Calculated properties

With HSE06 with spin–orbit coupling, we obtain for the interface of GaSb with InAs on a (001) InAs substrate a conduction band offset E_c(InAs) − E_c(GaSb) of -0.899 eV, a valence band offset E_v(GaSb) − E_v(InAs) of 0.589 eV, a calculated energy gap of GaSb of 0.610 eV and a calculated energy gap of InAs of 0.300 eV. As measured, the interface of GaSb with InAs has a conduction band offset of 0.92 eV (in size) and a valence band offset of 0.51 eV (GaSb's edge is the higher, (100) face, derived from measured 0.150 eV band overlap, superlattice optical absorption).
Calculations on P42/mnm TiO2(100) on P3221 SiO2(10-11), fit 2 with r2SCAN+rVV10 yield a shortest interfacial contact distance of 1.65 angstrom.
Calculations on tetragonal Zr2Al (I4/mcm) with r2SCAN meta-GGA yield an average volume per atom of 21 Å3/atom.
With r2SCAN+rVV10, we obtain for TmMg(111) (Pm-3m) on top of NiAl(111) (Pm-3m), fit 3 a work of separation W_sep of 3.31 J/m2, a shortest interfacial contact distance of 2.52 angstrom and a contact potential of -1.49 eV.
With HSE06 with r2SCAN's spin-orbit shift, we obtain for a vertical MoTe2/Mo0.75W0.25Te2 heterostructure of monolayers a calculated energy gap of Mo0.75W0.25Te2 of 1.33 eV and a calculated energy gap of MoTe2 of 1.37 eV.
With r2SCAN+rVV10, we obtain for a vertical MoSi2N4/Mo0.75W0.25Te2 heterostructure of monolayers an interface binding energy of 18.4 meV/Å², an interlayer distance of 3.61 angstrom and an interfacial dipole shift of -0.149 eV.
With r2SCAN+rVV10, we obtain for Ta(110) (Im-3m) on top of ScAuSn(110) (F-43m) (remark: this method failed a lab check: work of separation) a work of separation W_sep of 3.68 J/m2.
Calculations on PbI2 on GeBi2Te4 with HSE06 with r2SCAN's spin-orbit shift yield a calculated energy gap of PbI2 of 2.54 eV.
Calculations on Cu2ZnSiTe4(001) (I-42m)/Bi2OS2(001) (P4/nmm) with r2SCAN+rVV10 with HSE06 band edges yield a valence band offset E_v(Cu2ZnSiTe4) − E_v(Bi2OS2) of 1.19 eV and a conduction band offset E_c(Cu2ZnSiTe4) − E_c(Bi2OS2) of 1.13 eV.
Calculations on the interface of InAsP (P fraction 0.375) with InAsP (P fraction 0.875) on a (001) InP substrate with HSE06 with spin–orbit coupling yield a conduction band offset E_c(InAs0.125P0.875) − E_c(InAs0.625P0.375) of 0.235 eV, a valence band offset E_v(InAs0.625P0.375) − E_v(InAs0.125P0.875) of 0.303 eV, a calculated energy gap of InAs0.625P0.375 of 0.697 eV and a calculated energy gap of InAs0.125P0.875 of 1.23 eV.
With r2SCAN+rVV10, we obtain for NiTe2(0001) (P-3m1) on top of HfZrO4(101) (P-1) [baddeleyite (-101)] (remark: this method failed a lab check: work of separation) a work of separation W_sep of 0.513 J/m2.
With r2SCAN meta-GGA, we obtain for the GaN–amorphous Pr0.8Al0.2O1.5 interface (remark: a learned potential made the glass) a density of the insulating layer of 5.82 g cm⁻³ and an electronic contribution to the insulator's dielectric constant of 3.88.
Calculations on Ag(100) (Fm-3m) on top of ZnSe2(100) (Pa-3) with r2SCAN+rVV10 yield a shortest interfacial contact distance of 2.50 angstrom and an interface dipole (ID) of -1.09 eV.
With r2SCAN+rVV10, we obtain for Fd-3m La2Hf2O7(110) on F-43m ScNiSb(110) a work of separation W_sep of 0.946 J/m2, a shortest interfacial contact distance of 2.00 angstrom and an interface dipole (ID) of -1.32 eV.
Calculations on Pbam Y4C5(110) on Fd-3m Lu2Ti2O7(100) with r2SCAN+rVV10 (remark: this method failed a lab check: work of separation) yield a work of separation W_sep of 1.97 J/m2.
Calculations on MgS(100) (Fm-3m)/Xe(111) (Fm-3m) with r2SCAN+rVV10 with HSE06 band edges yield a valence band offset E_v(MgS) − E_v(Xe) of 2.29 eV and a conduction band offset E_c(MgS) − E_c(Xe) of -0.843 eV.
Calculations on an AlTa/amorphous HfO2 gate stack with r2SCAN meta-GGA (remark: a learned potential made the glass) yield a workfunction of the detached gate metal of 4.20 eV and an unrelaxed W_sep of 2.25 J/m2.
With r2SCAN+rVV10, we obtain for TaGe2(10-10) (P6222) on top of HfZrO4(101) (P-1) [baddeleyite (-101)] a shortest interfacial contact distance of 1.93 angstrom and an interface dipole (ID) of 0.459 eV.
With a dielectric-dependent hybrid with spin–orbit coupling, we obtain for SrZrO3/KTa0.5Nb0.5O3 on SrZrO3(001) a valence band offset E_v(SrZrO3) − E_v(KTa0.5Nb0.5O3) of -0.683 eV, a calculated energy gap of SrZrO3 of 5.93 eV and a calculated energy gap of KTa0.5Nb0.5O3 of 3.05 eV.
Calculations on Te(10-10) (P3121)/CdSe(110) (F-43m), fit 2 with r2SCAN+rVV10 with HSE06 band edges yield a valence band offset E_v(Te) − E_v(CdSe) of 1.25 eV and a conduction band offset E_c(Te) − E_c(CdSe) of 0.270 eV.
Calculations on a vertical CH/HfS3 heterostructure of monolayers with r2SCAN+rVV10 with HSE06 band edges (remark: unreliable, as it has next to no gap; this method failed a lab check: barrier for holes) yield a valence band offset E_v(HfS3) − E_v(CH) of -1.17 eV.
With r2SCAN+rVV10 with HSE06 band edges, we obtain for Fm-3m PbSe(100) on I-43m Ca4Al6O13(100) a valence band offset E_v(PbSe) − E_v(Ca4Al6O13) of 2.73 eV and a conduction band offset E_c(PbSe) − E_c(Ca4Al6O13) of -2.56 eV.
With r2SCAN+rVV10 with HSE06 band edges, we obtain for NbN(100) (Fm-3m) on top of SrH2(001) (Pnma) (remark: this method failed a lab check: a barrier's change between two metals on one substrate) an n-type Schottky barrier of 0.521 eV and a p-type Schottky barrier of 3.69 eV.
Calculations on Fm-3m CaSe(100) on C2/m GaTe(20-1) with r2SCAN+rVV10 yield a work of separation W_sep of 0.225 J/m2, a shortest interfacial contact distance of 3.48 angstrom and an interface dipole (ID) of -0.118 eV.
Calculations on C2/c Ta2O5(100) on R-3 CaMgC2O6(10-11) with r2SCAN+rVV10 yield a work of separation W_sep of 0.906 J/m2, a shortest interfacial contact distance of 2.24 angstrom and an interface dipole (ID) of 1.39 eV.
With r2SCAN+rVV10 with HSE06 band edges, we obtain for BaSe(100) (Fm-3m)/Si(100) (Fd-3m), fit 2 a valence band offset E_v(BaSe) − E_v(Si) of -1.79 eV and a conduction band offset E_c(BaSe) − E_c(Si) of -0.242 eV.
With r2SCAN+rVV10 with HSE06 band edges, we obtain for MgSc2S4(100) (Fd-3m)/BiVO4(010) (C2/c) a valence band offset E_v(MgSc2S4) − E_v(BiVO4) of 1.45 eV and a conduction band offset E_c(MgSc2S4) − E_c(BiVO4) of 0.923 eV.
With r2SCAN+rVV10 with HSE06 band edges, we obtain for C(100) (Fd-3m)/Mg2V2O7(010) (P-1) a valence band offset E_v(C) − E_v(Mg2V2O7) of 2.09 eV and a conduction band offset E_c(C) − E_c(Mg2V2O7) of 3.17 eV.
Calculations on 2H-copper scandium oxide (P63/mmc) with an optimally tuned hybrid with spin-orbit coupling yield a calculated bandgap energy of 4.2 eV. When CuScO2 (phase not stated) is measured, the optical gap is 3.3 eV.
With r2SCAN+rVV10, we obtain for LaSe(100) (Fm-3m) on top of NbB2(10-11) (P6/mmm), fit 2 a work of separation W_sep of 1.99 J/m2, a shortest interfacial contact distance of 2.57 angstrom and a contact potential of -2.11 eV.
Calculations on NbN(100) (Fm-3m) on top of AgSbF6(100) (Ia-3) with r2SCAN+rVV10 with HSE06 band edges (remark: this method failed a lab check: a barrier's change between two metals on one substrate) yield an n-type Schottky barrier of 0.177 eV and a p-type Schottky barrier of 3.16 eV.
Calculations on chalcopyrite BeGeAs2 with derived from HSE06 and from an estimate of the branch point (r2SCAN+rVV10) yield a shifted CNL position E_CNL − E_V of 0.198 eV.